DFT results

Crystal	Space group	Case	Method	Result
CdInAlSe3Te	P1	+3.6% uniaxial strain along [100], other dimensions held	GGA-PBEsol	lowest zone-center optical phonon frequency (negative if imaginary) 53.69 cm-1
Zr3Te2	I4/mmm	-	r2SCAN+D3(BJ)	mean atomic volume 25 Å3/atom
Al4AsSb3	Pmm2	-	TPSS	enthalpy of formation -0.2 eV/atom
CdZn4SeTe4	Imm2	-	HSE	calculated direct gap Eg,dir 1.959 eV